DFT results

amorphous In-Zn-O with In:Zn = 5:1, In atom (bonded to 5 O; 3.67 Å from the defect) at an O vacancy (charge +2; the missing O was bonded to 3 In; nearest metals In at 2.5 Å, In at 2.6 Å, In at 2.6 Å, In at 3.4 Å and In at 3.4 Å) | r2SCAN (remark: not checked against measurements; a learned potential made the glass; without the cell's charged background, about 0.2 eV higher per unit of positive charge; with the core hole its sign may differ) | In 1s binding energy shift in the initial-state approximation, relative to the In mean in the pristine film: -0.06 eV | initial-state In 1s core-level shift (CLS) from the same atom's binding energy in the pristine structure: 0.27 eV
amorphous In-Ga-O with In:Ga = 2:1, In atom (bonded to 5 O; to 6 O without the defect; 2.54 Å from the defect) at an O vacancy holding one H (charge +1; as H on metal; the missing O was bonded to 4 In; nearest metals In at 2.1 Å, In at 2.1 Å, In at 2.4 Å, In at 2.5 Å and Ga at 3.4 Å) | r2SCAN (remark: not checked against measurements; a learned potential made the glass; without the cell's charged background, about 0.2 eV higher per unit of positive charge; with the core hole its sign may differ) | In 1s binding energy shift in the initial-state approximation, relative to the In mean in the pristine film: 0.13 eV | initial-state In 1s core-level shift (CLS) from the same atom's binding energy in the pristine structure: 0.20 eV
a-InGaZnO (In:Ga:Zn = 5:1:3), In atom (bonded to 6 O; 3.63 Å from the defect) at an O vacancy holding one H (charge +1; as H on metal; the missing O was bonded to 3 In and 1 Zn; nearest metals Zn at 1.9 Å, In at 2.1 Å, In at 2.2 Å, In at 2.8 Å and Zn at 3.0 Å) | r2SCAN (remark: not checked against measurements; a learned potential made the glass; without the cell's charged background, about 0.2 eV higher per unit of positive charge; with the core hole its sign may differ) | In 1s binding energy shift in the initial-state approximation, relative to the In mean in the pristine film: -0.04 eV | initial-state In 1s core-level shift (CLS) from the same atom's binding energy in the pristine structure: 0.00 eV
amorphous InGaZnO4, In atom (bonded to 5 O; 2.74 Å from the defect) at an O vacancy holding one H (charge -1; as H on metal; the missing O was bonded to 1 Ga and 3 Zn; nearest metals Zn at 1.6 Å, Zn at 1.8 Å, Ga at 1.9 Å, Zn at 2.0 Å and In at 3.4 Å) | r2SCAN (remark: not checked against measurements; a learned potential made the glass; metals trap two of the electrons, and in HSE06 such forms are almost never as stable as charge +1; without the cell's charged background, about 0.2 eV higher per unit of positive charge; with the core hole its sign may differ) | In 1s binding energy shift in the initial-state approximation, relative to the In mean in the pristine film: 0.36 eV | initial-state In 1s core-level shift (CLS) from the same atom's binding energy in the pristine structure: 0.05 eV